PBEsol gives a Co3NiCu3(11-20) slab (space group R3m) (4.9 Å slab) a net moment of 0.9 μB/atom.
PBEsol gives a neutral Ga vacancy in CaGa2O4 (space group Fd-3m) (28-atom cell) a net spin moment of the cell of 3 μB and a largest spin moment on one atom of 0.404 μB.
r²SCAN gives InFeTa2O8 (space group Cm) a net moment of 0.4 μB/atom.
r²SCAN predicts that a neutral C interstitial in Y2Zn2In (space group P4/mbm) (30-atom cell, from the pure elements) has a defect formation energy of 0.9 eV.
vdW-DF3-opt2 gives a MgPd3Au3(0001) slab (space group P63/m) (9.3 Å slab) a work function of 5.3 eV.
HSE06 gives V_Ag[0] (site 3 of 7) in AuAg14Bi (space group Amm2) (32-atom supercell) a density of states within about 0.4 eV of the Fermi level of 0.256 states/eV per atom.
PBEsol gives Mn_Al in RuAl2 (space group I4/mmm) (1-in-32 replacement) a substitution energy of 1.6 eV.
HSE06 predicts that a Ta8Nb5(100) slab (space group P-1) (5.2 Å slab) has a work function of 4.0 eV.
HSE06 gives La_Sr in SrGeOSe2 (space group P212121) (1-in-8 replacement) a theoretical widest gap near the Fermi level of 1.724 eV, a theoretical gap between filled and empty levels of 0.875 eV, a net spin moment of the cell of 1 μB and a largest spin moment on one atom of 0.205 μB. Experiment gives undoped SrGeOSe2 (orthorhombic, P212121) a band gap of 3.16 eV.
PBEsol gives Y2PdGa2 (space group C2/m) a density of states within about 0.4 eV of the Fermi level of 0.745 states/eV per atom.
r2SCAN+rVV10 predicts that Cr_Pd in PdSnF6 (space group P-31c) (1-in-6 replacement) has a substitution energy of -11.6 eV.
MACE-MPA-0 (machine-learned potential) gives ErSnGe (space group Cmcm) a volume of 24 Å³/atom.